## HfN (hafnium nitride) in #225, vacancy-mediated Cd diffusion, occupying the Hf lattice site, associated with a missing Hf atom
optB86b-vdW on r2SCAN geometries results
remark: not checked against measurements
binding energy of the solute–vacancy pair (positive values mean binding): 0.04 eV

## amorphous gallium zinc oxide with an atomic Ga:Zn ratio of 1:2, O atom (bonded to 1 Ga and 2 Zn; 2.62 Å from the defect) at an O vacancy holding two H (charge 0; as two H on metals; the missing O was bonded to 1 Ga and 3 Zn; nearest metals Ga at 1.7 Å, Zn at 2.2 Å, Zn at 2.4 Å, Zn at 2.5 Å and Zn at 3.3 Å)
HSE06 on r2SCAN geometries results
remark: such values missed their lab check; a learned potential made the glass; includes a lasting rearrangement of the glass
¹⁷O NMR quadrupolar coupling parameter C_Q: 5.16 MHz

## cuprite (cuprous oxide), H at an interstitial site, spin magnetic moments of 1 and 0 μB in charge states 0 and -1, respectively, metastable in charge state -1
HSE06 hybrid DFT results
remark: such values missed their lab check
emission FWHM at 0 K for electron capture in charge state 0: 0.15 eV
PL band width W(0 K) for hole capture by the -1 state: 0.17 eV

## RhCl₂ on P-precovered Rh(211) (3.7 P/nm²), slab cell with a surface area of 1.07 nm²
RPBE//rev-vdW-DF2 results
remark: the same calculation in rev-vdW-DF2 missed its lab check on clean surfaces
formation energy referenced to solid Rh and gas-phase HCl and H₂: -0.57 eV
change in E_ads with respect to the pristine surface (positive = less strongly bound): 0.89 eV

## antipolar Pbca phase of HfO₂ with Sc and V substituted on 9.38% and 9.38% of the cation sites, respectively, zero pressure, one Hf₂₆Sc₃V₃O₆₄ SQS
r2SCAN+rVV10 results
remark: not checked against measurements
theoretical band gap E_g (counting any defect levels): 1.96 eV

## splitting of Si(CH₃)₃-NHSiH₃ (model cluster for SiCN) at its Si–N bond by aqueous HF with two etchant molecules taking part, explicit solvation by 3 extra waters, 1 molar etchant in preassociated form, associative channel
LC-ωPBE-D3(BJ)/SMD//B3LYP-D4 results
remark: this method missed its lab check; the change with temperature is unreliable; ωB97M-V's Si-N barriers are far below those from measured etch rates
base-10 logarithm of the per-bond Eyring rate in s⁻¹ at 80 °C and a pre-associated etchant concentration of 1 mol L⁻¹: 6.3

## interstitial C near the interface of amorphous Al2O3 on amorphous InGa3Zn2O8, 0.8 Å into the amorphous InGa3Zn2O8 from interface 2, bonded to 1 Ga + 2 O at charge +2, bonded to 1 Ga + 1 In + 1 O at charge 0, Fermi level at the VBM of amorphous InGa3Zn2O8, against graphite
HISS results
remark: one site in one model; includes a wider rearrangement of the stack; not checked against measurements
formation energy, charge state +2: -4.94 eV

## AlN (aluminum nitride), N vacancy paired with Al-site Hf, total spin moment of 0 μB in the +2 charge state and 1 μB in the +1 charge state
HISS results
remark: the pair isn't bound at some charges; such values missed their lab check
emission FWHM at 0 K for electron capture in charge state +2: 0.52 eV
PL band width W(0 K) for hole capture by the +1 state: 0.52 eV

## Si (silicon), substitutional Te atom paired with a substitutional Se atom, charge +1, spin 1/2, about C3v symmetry, nucleus: Si with 4 Si at 2.34 to 2.36 Å, 5.79 Å from the atom with the most spin, mean of 3 alike
HSE06 hybrid DFT results
remark: probably depends on the cell's size; sensitive to the k-mesh; the isotropic part lacks core polarization
eigenvalue of A(²⁹Si) closest to zero: -15.0 MHz
intermediate-magnitude principal value of the ²⁹Si hyperfine tensor: -15.1 MHz
largest-magnitude principal component of A(²⁹Si): -16.2 MHz

## amorphous indium gallium oxide with an atomic In:Ga ratio of 1:2, O atom (bonded to 3 Ga at 1.84 to 1.90 Å), pristine, quenched model 5
r2SCAN with semicore states results
remark: such values missed their lab check; a learned potential made the glass
¹⁷O NMR quadrupolar coupling parameter C_Q: 6.83 MHz

## NH₂/NH-terminated β-Si₃N₄(0001) (6.0 NH₂ nm⁻², 6.0 NH nm⁻²), band of the rock of NH2 bonded to Si (mixed with the motion of the slab's own bonds; one mode per cell) at the reacting site before the step N-Hf(NH2)(NMe2)2* + NH3 → N-Hf(NH2)2(NMe2)* + HNMe2 (earlier: Hf(NMe2)4 binds at N-H and loses NMe2 as HNMe2, then NH3 replaces the grafted group's NMe2 with NH2, releasing HNMe2), 1.5 nm² per periodic cell
rev-vdW-DF2 results
remark: not checked against measurements
infrared intensity I_⊥ (per cell, field perpendicular to the surface plane): 1.2 km/mol

## ZrSiO4 in I41/amd, F on O's site next to N on O's site, charge -1, spin 1/2, about Cs symmetry, nucleus: O with 1 Si at 1.61 Å and 2 Zr at 2.15 to 2.18 Å, 2.15 Å from the atom with the most spin
DD-PBE0 on HSE06 geometries results
remark: this charge is never the stable one
isotropic hyperfine interaction with the oxygen-17 nucleus: 6.46 MHz
axial component of the ¹⁷O hyperfine tensor, (A∥ − A_iso)/2: -2.34 MHz
spin-up minus spin-down electron count in the atom's Voronoi cell: 0.045 electrons

## the first intermediate in the aqueous cleavage of the Si-N bond of Si(SiH3)2(NH2)-NHSiH3 (a cluster model of silicon-rich nitride) by H3PO4, 3 further explicit waters, etchant at 1 mol/L, associative path; at this point: adduct
ωB97M-V/SMD//B3LYP-D4 results
Wiberg bond order between the central Si and the leaving N: 0.77
IAO net charge q(Si) of the central atom: 0.93 e
leaving-nitrogen IAO charge: -1.14 e
Si-O Wiberg bond order (new bond): 0.45

## a CuInP2S6-type monolayer of CuBiP2S6 at the transition state of uniform polarization reversal, the polar form is taken with its dipole pointing up, doped by two symmetric gates, carriers at 300 K, atoms held fixed
r2SCAN+rVV10 results
remark: not checked against measurements
electronic free energy relative to its polar form with 10×10¹³ holes per cm²: 148.72 meV per 10-atom cell
electronic free energy relative to its polar form with 3×10¹³ holes per cm²: 165.54 meV per 10-atom cell
electronic free energy relative to its polar form with 1×10¹³ holes per cm²: 178.52 meV per 10-atom cell
electronic free energy relative to its polar form with no carriers: 186.66 meV per 10-atom cell
electronic free energy relative to its polar form with 1×10¹³ electrons per cm²: 181.16 meV per 10-atom cell
electronic free energy relative to its polar form with 3×10¹³ electrons per cm²: 170.43 meV per 10-atom cell

## wurtzite GaN in P63mc, As on N's site next to Ca on Ga's site, charge +2, spin 1/2, about C1 symmetry, nucleus: N with 4 Ga at 1.94 to 1.97 Å, 3.28 Å from the atom with the most spin
DD-PBE0 on HSE06 geometries results
isotropic part of the nitrogen-14 hyperfine tensor: 8.86 MHz
nitrogen-14 anisotropic hyperfine parameter (A∥ − a)/2: 3.38 MHz
quadrupolar coupling constant C_Q for nitrogen-14: 0.46 MHz
spin-up minus spin-down electron count in the atom's Voronoi cell: 0.066 electrons

## CuAu-I ordered InGaAs₂ in #115, As-site Te, In and Ga in alternate (001) planes (the real alloy is mostly random), charge +1, atom: Ga with 3 As at 2.44 to 2.45 Å and 1 Te at 2.73 Å, 2.7 Å from the defect
r2SCAN meta-GGA results
ground-state Bader charge of Ga: 0.67 e
Δq_Bader(Ga) relative to the pristine bulk: -0.01 e

## tetragonal strontium titanate, Ti-site Zn, total spin moment of 0 μB in the 0 charge state and 1 μB in the -1 charge state
HISS results
remark: one charge is never the lowest (negative U); one vibration describes it poorly; depends on the cell's size; may include a distortion of the host itself; from an extrapolated curve; such values missed their lab check
Huang–Rhys factor S for relaxation in charge state 0 from the geometry of charge state -1: 61
Huang–Rhys factor S for relaxation in charge state -1 from the geometry of charge state 0: 160

## Sn diffusion along the Σ3 (112)[1-10] symmetric tilt grain boundary in bcc Mo
DFT (PBEsol) results
remark: the same calculation in r2SCAN missed its lab check
segregation energy relative to the most stable site in bulk Mo (negative = favourable): -0.24 eV

## Al3Ir in P63/mmc, free-standing 0.43 nm diameter [2-1-10] nanowire, 4 atoms per repeat, as Al3Ir
r2SCAN meta-GGA results
remark: not checked against measurements; magnetic here, unlike the bulk, perhaps spuriously
energy per atom relative to the bulk crystal at 0 K: 1.755 eV atom⁻¹
effective surface energy γ_eff at 0 K (excess energy per nominal area): 1.97 J/m²

## isolated slab with 6 metal-atom layers built from bulk P21/c ZrO₂ in the (001) orientation, (2×1) slab cell, clean, 2 Dy-for-Zr substitution and 1 V_O per 54 Å² surface unit cell, dopants at the slab centre
r2SCAN+rVV10 results
remark: not checked against measurements; includes the doped film's leaving its phase
average effective coordination number (ECN) of dysprosium atoms: 6.8
average bond length around dysprosium: 2.301 Å
⟨q_Bader⟩ of Dy: 2.12 e
Dy–Dy nearest-neighbour separation: 6.23 Å
nearest oxygen vacancy–dysprosium distance: 2.33 Å
mean bond-vector change far from the dopant atoms: 0.29 Å

## tetragonal-phase (P4mm) PbTiO₃(001) with RuO₂-terminated SrRuO₃(001) top and bottom contacts shorted together, 17-cation-plane film, PbO termination, cubic perovskite SrRuO₃ electrodes coherently strained to the film, sharp single-domain model, top terminal cation plane fully Ca-substituted
RPBE on r2SCAN+rVV10 geometries results
remark: not checked against measurements
areal energy difference ΔE/A (polarised up minus polarised down): -0.06 J/m²

## short-circuited VN(111)/ZnO(0001)/VN(111) capacitor with a wurtzite film and V-terminated electrodes, single-domain film of 8 cation layers, rocksalt VN strained to the film lattice
RPBE on r2SCAN+rVV10 geometries results
remark: the same calculation in r2SCAN+rVV10 missed its lab check; an electrode reconstructed; an interface reacted; carriers spilled into the film in r2SCAN+rVV10, so barriers and fields reflect a pinned band edge, not the interface; includes any change in the interface's bonding
electron barrier change ΔΦ_n upon polarization switching (away from the electrode minus toward it): -1.05 eV

## 4H-SiC in P63mc, As on Si's site next to Cl on C's site, 4H polytype, charge -1, spin 1/2, on the hexagonal site of C and the hexagonal site of Si, about C1 symmetry, nucleus: Si with 3 C at 1.83 to 1.84 Å and 1 Cl at 2.40 Å, with the most spin
HSE06 hybrid DFT results
spin-up minus spin-down electron count in the atom's Voronoi cell: 0.289 electrons
local s-channel spin population (PAW-sphere projection): 0.012 electrons
p contribution to the site's PAW-sphere spin magnetisation: 0.113 electrons
d contribution to the site's PAW-sphere spin magnetisation: 0.018 electrons

## Al(100) slab, initially bare, with I surface coverage of 3.1 atoms per square nanometre, 1.27 nm² slab cell
r2SCAN+rVV10 results
remark: a rebuilt layer, which a real surface needn't reach; from a provisional projection
average ICOHP of the intact Al–Al back bonds before surface modification, for a lifted surface Al that binds 1 added I: -2.57 eV
average back-bond ICOHP after modification (intact bonds to Al only, lifted surface Al coordinated to 1 added I): -2.95 eV